Calculated properties

Crystal & System & Functional & Remark & Change in adsorption energy from the clean surface (positive if weaker) [eV] \\
\hline
CH3O adsorbed on Ir(111) precovered with hexafluoroacetylacetonate at 1.9 per nm² & 1.61 nm² cell, hfac: hexafluoroacetylacetonate & r2SCAN+rVV10//rev-vdW-DF2 & the same calculation in rev-vdW-DF2 missed its lab check on clean surfaces; the clean surface's cell may differ in width & -0.06 \\
atomic I adsorbed on Co/Si-terminated CoSi(100) precovered with 1.3 iPr-amd per nm² & 1.56 nm² cell, iPr-amd: N,N'-diisopropylacetamidinate & optB88-vdW//rev-vdW-DF2 & the same calculation in rev-vdW-DF2 missed its lab check on clean surfaces; the clean surface's cell may differ in width & -0.08 \\
H* on Rh(211) at an acac* precoverage of 2.2 nm⁻² & 1.78 nm² cell, acac: acetylacetonate & RPBE//rev-vdW-DF2 & the same calculation in rev-vdW-DF2 missed its lab check on clean surfaces; the clean surface's cell may differ in width & 0.18 \\
Si2H6 adsorbed on Si-terminated CoSi2(111) precovered with 0.7 iPr-dad per nm² & 1.49 nm² cell, iPr-dad: 1,4-diisopropyl-1,4-diazabutadiene & r2SCAN+rVV10//rev-vdW-DF2 & the same calculation in rev-vdW-DF2 missed its lab check on clean surfaces; the clean surface's cell may differ in width & -0.11 \\
Si2Cl6 on Ni/Si-terminated NiSi(111) with 1.3 iPr-amd nm⁻² preadsorbed & 1.54 nm² cell, iPr-amd: N,N'-diisopropylacetamidinate & rev-vdW-DF2 & this method missed its lab check on clean surfaces; the clean surface's cell may differ in width & -0.08 \\
SiHCl3* on Si-terminated NbSi2(10-12) precovered by CH3* at 7.8 nm⁻² & in-plane cell area 1.53 nm² & rev-vdW-DF2 & this method missed its lab check on clean surfaces; the surface itself rearranges; an adsorbed state may be short-lived; may include a further rebuilding of the surface & 0.06 \\
SiH3CH3(ads) on Mo3Si(110) with Si termination and a precoverage of 8.9 Si/nm² & in-plane cell area 1.35 nm² & rev-vdW-DF2 & this method missed its lab check on clean surfaces; it binds differently on the clean surface & 1.04 \\
HI adsorbed on Al/Sc-terminated Al3Sc(111) precovered with 6.0 I per nm² & 1.16 nm² cell & optB88-vdW//rev-vdW-DF2 & the same calculation in rev-vdW-DF2 missed its lab check on clean surfaces; it binds differently on the clean surface & 0.26 \\
atomic O adsorbed on Mo(110) precovered with 1.1 PhMe per nm² & in-plane cell area 1.75 nm² & r2SCAN+rVV10//rev-vdW-DF2 & the same calculation in rev-vdW-DF2 missed its lab check on clean surfaces; the clean surface's cell may differ in width & -0.01 \\
Ru(hfac)2(CO)2 adsorbed on Ru(0001) precovered with 15.7 Zn per nm² & 1.59 nm² cell, hfac: hexafluoroacetylacetonate & RPBE//rev-vdW-DF2 & the same calculation in rev-vdW-DF2 missed its lab check on clean surfaces; the clean surface was searched harder than the layer; it binds differently on the clean surface & -0.78 \\
adsorbed AlH(CH3) on iPr-dad-precovered (1.2 nm⁻²) Al/Ni-terminated NiAl(110) & 1.64 nm² cell, iPr-dad: 1,4-diisopropyl-1,4-diazabutadiene & RPBE//rev-vdW-DF2 & the same calculation in rev-vdW-DF2 missed its lab check on clean surfaces; the clean surface's cell may differ in width & 0.34 \\
TiBr4 on Si-terminated C54 TiSi2(111) with preadsorbed CH3 (8.8 nm⁻²) & in-plane cell area 1.36 nm² & rev-vdW-DF2 & this method missed its lab check on clean surfaces; the surface itself rearranges; an adsorbed state may be short-lived; may include a further rebuilding of the surface; it binds differently on the clean surface & 0.47 \\
AlH3(N(CH3)3)* on Al/Ir-terminated IrAl(110) precovered with 2.9 CH2CHCH2 nm⁻² & in-plane cell area 1.02 nm² & optB88-vdW//rev-vdW-DF2 & the same calculation in rev-vdW-DF2 missed its lab check on clean surfaces; a bond is so stretched that an adsorbate may be little more than its pieces; it may split as it lands & 0.70 \\
AlI3 on Al/Co-terminated CoAl(110) in the presence of preadsorbed chlorine (6.6 × 10¹⁴ atoms/cm²) & in-plane cell area 0.91 nm² & optB88-vdW//rev-vdW-DF2 & the same calculation in rev-vdW-DF2 missed its lab check on clean surfaces; the layer rearranges into a higher form than its reference, and a lower one may exist; an adsorbate has partly split; it may split as it lands; a ligand has nearly left the adsorbed molecule & 1.86 \\